r²SCAN run on ordered Cd₀.₆Hg₀.₄S₀.₆Se₀.₄ (space group C2), thallium substitutional on mercury (TlHg), substitution level 1/6 finished: a = 13.46 Å, b = 6.021 Å, lattice constant c = 9.539 Å, ⟨d⟩ from the doped site to its 4 NNs = 2.756 Å, lattice volume change on a per-atom basis = 1.490 %
r²SCAN run on Rb4In2S5 (space group P-1), Hg substituting for In (site 2 of 2), 1 in 8 finished: a = 7.700 Å, b = 9.332 Å, lattice constant c = 10.95 Å, ⟨d⟩ from the doped site to its 4 NNs = 2.556 Å, lattice volume change on a per-atom basis = 0.013 %
r²SCAN run on AuNiSbSn (space group P3m1) finished: a = 4.138 Å, lattice constant c = 5.359 Å
r2SCAN+D3(BJ) run on InSb₅Se₄Te₅ (space group Cm) finished: a = 21.55 Å, b = 4.151 Å, lattice constant c = 11.21 Å, density ρ = 6.121 g/cm³, mean nearest-neighbour distance = 2.873 Å, interaxial angle β in the conventional cell = 114.9 °
r²SCAN run on YSc2In3N6 (space group Pmmm) finished: a = 3.273 Å, b = 4.689 Å, lattice constant c = 9.843 Å
r²SCAN run on In₃MgPd₄ (space group I4/mmm), zinc substitutional on magnesium (ZnMg), substitution level 1/4 finished: a = 4.595 Å, lattice constant c = 12.82 Å, ⟨d⟩ from the doped site to its 8 NNs = 2.732 Å, lattice volume change on a per-atom basis = -0.617 %
r²SCAN run on Sc2C (space group P-3m1) finished: a = 3.323 Å, lattice constant c = 5.661 Å, density ρ = 3.127 g/cm³, mean nearest-neighbour distance = 2.279 Å, shortest interatomic distance d_min = 2.279 Å
r²SCAN run on Cu3AsS4 (space group I-42m) finished: a = 5.260 Å, lattice constant c = 10.48 Å [experiment: a = 5.29, c = 10.465 Å (famatinite)]
PBEsol run on GdLa₃O (space group Cmmm), yttrium substitutional on gadolinium (YGd), substitution level 1/6 finished: a = 7.190 Å, b = 7.197 Å, lattice constant c = 5.082 Å, ⟨d⟩ from the doped site to its 12 NNs = 3.600 Å, lattice volume change on a per-atom basis = 0.117 %
PBEsol run on Fe₄Mn₃ (space group I4mm) (remark: doubtful) finished: a = 2.435 Å, lattice constant c = 24.53 Å, density ρ = 8.868 g/cm³, mean nearest-neighbour distance = 2.428 Å, shortest interatomic distance d_min = 2.410 Å
r²SCAN run on V3Pd4 (space group Cmmm) finished: a = 4.803 Å, b = 8.317 Å, lattice constant c = 4.933 Å
r²SCAN run on Ni₃Sb₂Sn₂ (space group Cm) finished: a = 12.20 Å, b = 4.042 Å, lattice constant c = 5.275 Å, density ρ = 8.612 g/cm³, mean nearest-neighbour distance = 2.578 Å, interaxial angle β in the conventional cell = 103.1 °